DFT results

crystal & case & functional & remark & result \\
\hline
reaction Al(acac)(CH3)2* → Al(CH3)2* + acac* on Al-terminated RuAl(100) & acac: acetylacetonate & harmonic transition-state theory on RPBE//rev-vdW-DF2 & DFT didn't follow the whole path & base-10 logarithm of the forward reaction rate constant in s⁻¹ at 200 °C -2.5; base-10 logarithm of the forward reaction rate constant in s⁻¹ at 300 °C 0.6; base-10 logarithm of the forward reaction rate constant in s⁻¹ at 400 °C 2.7; log10 k$_b$ (s⁻¹ per site, unit coverages) at 300 °C 10.8; log10 of the probability of reaction per surface impingement from the gas at 300 °C -12.7 \\
a free-standing (100) film of 6 cation layers cut from polar orthorhombic (Pca21) HfO2 & polar axis c, with 1 × (O replaced by NH) on each face per 25 Å² cell & LDA on r2SCAN+rVV10 geometries & not checked against measurements & surface energy σ (mean of both faces, relative to the crystal and free NH3 and H2O at 0 K) 2.50 J/m^2; total energy referenced to the monoclinic (P21/c) bulk crystal and isolated NH$_3$ and H$_2$O at T = 0 K 704.7 meV per cation; polymorph energy of the bulk from which the slab was cut, measured from the monoclinic (P21/c) bulk 48.6 meV per cation; E$_{sub}$ per O replaced by NH (referenced to the clean slab, NH$_3$ consumed, H$_2$O formed, negative if favored) 0.922 eV \\
α-cristobalite SiO2(101) with 4.9 single silanols per nm² & etch step (*O)3Si(CF3) + HCl(g) → (*O)3SiCl + CHF3(g) (HCl replacing CF3), 1.63 nm² cell & rev-vdW-DF2//r2SCAN+rVV10 & r2SCAN+rVV10 missed its lab check on barriers & forward barrier from the adsorbed state 2.50 eV; relative TS energy (separated reactants = 0) 2.25 eV; E$_a$,rev (from adsorbed products) 3.79 eV \\
non-crystalline Al$_2$O$_3$ carrying 7.2 OH per nm² of surface & C atom (bonded to 3 H and Si; one of 3 alike) of intact adsorbed SiMe3F, coverage 0.90 × 10¹⁴ cm⁻² & r2SCAN ΔSCF on r2SCAN+rVV10 geometries & not checked against measurements; one small patch, and a learned potential made the glass; the surface is metastable, as it has a lower form & core-level C 1s binding-energy shift (relative to C bonded to 3 H and Si in gaseous SiMe3F) -0.18 eV; initial-state part of the C 1s shift (relative to C bonded to 3 H and Si in gaseous SiMe3F) 0.71 eV; final-state (screening) part of the C 1s shift (relative to C bonded to 3 H and Si in gaseous SiMe3F) -0.89 eV \\
wurtzite Al$_{0.67}$Sc$_{0.33}$N doped with 8.33% Y on the cation sites & (0001) film, +2% biaxial strain, one Al$_{28}$Sc$_{16}$Y$_4$N$_{48}$ SQS & LDA & the same calculation in r2SCAN+rVV10 missed its lab check & high-frequency dielectric constant perpendicular to the c axis 5.71; high-frequency relative permittivity ε$_∞$ along c 6.05 \\
aqueous-phase ligand substitution [Pb(H$_2$O)$_6$]²⁺ + C$_3$H$_2$O$_4$²⁻ → [Pb(C$_3$H$_2$O$_4$)(H$_2$O)$_3$] + 3 H$_2$O & ligand, in any protonation state: malonate & ωB97M-V/SMD//B3LYP-D4 with no outer waters & this method missed its lab check; the method's mean absolute error on like measurements is 8.1 log units & log stability constant (log₁₀ K) at 25 °C 12.2; standard free energy of reaction (ΔG°_r, 25 °C) -69.5 kJ mol⁻¹ \\
pristine W(110) & reaction [S]* + HfCpCl3 → Cl* + [S]Hf(C5H5)Cl2* (HfCpCl3 = trichloro(cyclopentadienyl)hafnium) at a full inhibitor layer of butanethiol (bound by BuSH → C4H9* + S* + ½ H2; 2.7 per nm²), A = 1.48 nm² per cell & optB88-vdW//r2SCAN+rVV10 & not checked against measurements; the separated products may be too high & energy of the separated products relative to the separated reactants 3.44 eV \\
gaseous MnH2⁺ & quintet, rearranged, cation of: manganese dihydride & ωB97X-D3(BJ) & - & vibrational wavenumber in the harmonic approximation (mode 1 out of 3, lowest first) 884 1/cm; vibrational wavenumber in the harmonic approximation (mode 2 out of 3, lowest first) 1386 1/cm; vibrational wavenumber in the harmonic approximation (mode 3 out of 3, lowest first) 3261 1/cm \\